## tetragonal Ba2Sr4Sb3O2 (space group I4/mmm)
r2SCAN+rVV10 results
states at Fermi level with spin-orbit coupling: 0.43 per eV per atom